DFT results

| Crystal | Space group | Case | Functional | Remark | Result | expt. |
|---|---|---|---|---|---|---|
| ordered Rb2Zn0.5Cd0.5Ge0.5Sn0.5 | Cm | with the lattice vectors of Rb4ZnCdPbSn | AM05 | doubtful: the gap is so narrow that the bands may be crossed or inverted | calculated direct gap E_g,dir 0.263 eV | - |
| Pb3Sn2S2Se3 | R3m | - | r²SCAN-L | doubtful: it includes the strain energy of another functional's geometry | E_f -0.57 eV per atom | - |
| In3TiSn2O6 | C2/m | C2/m order with 67% unlike pairs | MACE-MPA-0 (machine-learned potential) | - | volume per atom 16.1 A^3/atom | - |
| PdCo4 | R-3m | - | EAM (force field) | without LO-TO splitting | top zone-centre optical mode 298 cm⁻¹ | - |
| PbCdCu2SeS3 | P1 | - | SevenNet-l3i5 (machine-learned potential) | - | volume per atom 23.4 A^3/atom | - |
| ordered La2PtPdAs1.5P0.5 | Pmm2 | - | HSE06 | - | calculated VBM–CBM gap 0.00 eV | - |
| Pd5Mo | P-62m | - | r²SCAN | - | bulk modulus 214 GPa | - |
| Nb2TiSi2C5 | P3m1 | - | vdW-DF2 | - | volume per atom 13.2 A^3/atom | - |
| Ga3Co4Fe | R-3m | - | r²SCAN | - | density of states within about 0.2 eV of the Fermi energy 0.453 states/eV per atom; spin polarization ratio near the Fermi energy 8.68 %; largest on-site spin moment 2.954 μB | - |
| lead sulphide (PbS) | Cmcm | at 8 gigapascals | r²SCAN+rVV10 | - | a-axis length 3.962 Å; cell length b 11.00 Å; lattice constant c 4.161 Å; crystallographic density D_x 8.765 g/cm3; average distance from each atom to its closest neighbor 2.652 Å; minimum distance from Pb to its nearest neighbors 2.652 Å | PbS (cubic, Fm-3m) at ambient pressure: density = 7.6 g/cm³ (298 K) |
| Os2BC3 | Fmm2 | - | LDA | - | density of states within about 0.4 eV of the Fermi energy 0.384 states/eV per atom | - |
| vanadium digermanide (VGe2) | P6222 | (0001) in-plane biaxial strain of +2% | MGGAC | doubtful: the average over energy may be far from the value at the Fermi level itself, and can even change the other way | density of states within about 0.2 eV of the Fermi energy 0.538 states/eV per atom | - |